compound  symmetry  system  theory  total (electronic + ionic) dielectric constant
tetragonal BaPb3O4  I4mm  -0.75% uniaxial strain parallel to [100]  r²SCAN  15.7
tetragonal Ba2PoTe  P4/mmm  -  PBEsol  13.8